Computed values

Within DFT-HSE06, the Mg_{B}–V_{B} pair in zinc-blende BN (remark: Mg_B–v_B(0) can rearrange into a lower defect; Mg_B–v_B can rearrange into a lower defect) is found to have a net spin moment (charge 0) of 2 μB. Within DFT-HSE06, Ta on Hf's site next to a vacancy of Hf in HfZrO4 in Pc (an ordered alloy) (remark: Ta_Hf–v_Hf(-4) may not be converged) is found to have a net spin moment (charge -4) of 1 μB.